Ho1 K1 O6 Ti2 in Pm, non-spin-polarized
functional: DFT (r2SCAN)
average volume per atom: 11.4 A^3/atom

Nb₅Si₃C Nowotny phase
functional: DFT (r2SCAN)
magnetization M: 0.00 μB/atom

Al1 Lu1 O3 in R3c
functional: DFT (r2SCAN)
average volume per atom: 10.0 A^3/atom

Cu3 Ga1 I2 Te2 in P-4m2
functional: r2SCAN+rVV10
magnetization M: 0.00 μB/atom

Sc2 Se3 in P-31m
functional: DFT (r2SCAN)
formation enthalpy: -1.92 eV per atom

Al3 Cu1 Ge2 Sc3 in P-62m
functional: linear response in PBEsol
λ: 0.35

Au1 K1 Na1 in Fmmm
functional: phonons alone in r2SCAN, at 300 K
r2SCAN electron mean free path at 300 K: 17.5 nm

AlSiSe3 in R-3
functional: hybrid DFT (HSE06)
theoretical smallest direct gap: 3.06 eV

In1 Rh2 Zn1 in Fm-3m
functional: phonons alone in PBEsol, at 300 K
300 K mean free path of conduction electrons: 39.3 nm

Ba1 S2 Y1 in R-3m
functional: DFT (r2SCAN)
density: 4.65 g/cm³
energy relative to competing phases: 15 meV per atom
atomization energy per atom: 5.35 eV per atom
total DOS at the Fermi energy: 0.37 per eV per atom

Si1 Ti1 in P-6m2
functional: DFT (r2SCAN)
density: 3.50 g/cm³
atomization energy per atom: 4.96 eV per atom
total DOS at the Fermi energy: 0.312 per eV per atom
observed: Si1 Ti1 (Pnma): density = 4.21 g/cm³ (X-ray)

Br1 Hf1 Rb3 Te3 in P6₃/mmc
functional: a learned potential, on a structure that the potential relaxed and DFT didn't
V_MLIP (MLIP-relaxed geometry, not DFT-relaxed): 37.58 A^3/atom
formation energy from a machine-learning potential on its own relaxed structure without DFT relaxation: -1.329 eV per atom
machine-learned force field energy above the hull of competing phases (MLFF-optimised geometry, not optimised by DFT): 48 meV per atom

Cs1 Sn5 in P6/mmm
functional: DFT (PBEsol)
density: 6.20 g/cm³
total DOS at the Fermi energy: 0.48 per eV per atom

Li1 Sn2 in P4/mmm, compare: mixture
functional: RPBE
volume V from the Hammer–Hansen–Nørskov functional (RPBE): 24.35 A^3/atom
ΔEf (RPBE): -0.171 eV per atom

Ca1 Cd2 Pt1 in Pnma
functional: r2SCAN, from the Fermi surface
average plasma frequency ωp: 3.85 eV

F4 K1 Lu1 in Cmcm
functional: DFT (r2SCAN)
average volume per atom: 18.9 A^3/atom